Calculated properties

crystal; space group; system; method; remark; result
Y2Nb3FeGe4; C222; -; PET-OMat-S (machine-learned potential); -; bulk elastic modulus 104 GPa
Mn2Zr2CGe2; I4/mmm; -; SevenNet-l3i5 (machine-learned potential); -; frequency of the lowest Γ-point optical mode (negative values denote imaginary frequencies) 78.55 cm-1
Mg2LaPt; Cmcm; -; HSE; -; calculated band gap 0.00 eV
Sn2H7N3O2; P-1; -; optB86b-vdW; doubtful; hole effective mass (harmonic mean over directions) 1.596 m_e
RuCo4Ni5; P3m1; -; PET-OMat-S (machine-learned potential); -; "Hill shear modulus 88.57 GPa; Hill-averaged Young's modulus 230.2 GPa; elastic constant C11 329.2 GPa; elastic constant C12 142.0 GPa; elastic constant C13 109.9 GPa; elastic constant C33 340.1 GPa"
CsAgCdSe2; I-4m2; -; BLYP; -; frequency of the lowest Γ-point optical mode (negative values denote imaginary frequencies) 32.95 cm-1
IrPd2Ge4; P-1; +1% uniaxial strain along [001]; GGA-PBEsol; doubtful: it relaxed to a cell whose proportions differ from the given one's by over 8%; mean atomic volume 16.3 A^3/atom
C4H12F4O2S2Sn2; P-1; at 4.5 GPa; r²SCAN+rVV10; -; "a-axis lattice constant 5.111 Å; cell parameter along the b axis 7.261 Å; unit cell dimension c 7.318 Å; ρ 3.204 g/cm³; average nearest-neighbor distance 1.378 Å"